Formula  Case  Method  Remark  C_Q(¹⁷O) [MHz]
amorphous In-Ga-Zn oxide (In:Ga:Zn = 1:2:1)  O atom (bonded to 1 In, 1 Ga and 1 Zn; 3.37 Å from the defect) at interstitial H (charge -1; as a hydroxyl; nearest metals Ga at 2.3 Å, Ga at 2.3 Å, Zn at 2.8 Å, Zn at 3.0 Å and In at 3.0 Å)  HSE06 on r2SCAN geometries  such values missed their lab check; a learned potential made the glass; metals trap two of the electrons, and in HSE06 such forms are almost never as stable as charge +1; includes a lasting rearrangement of the glass  5.81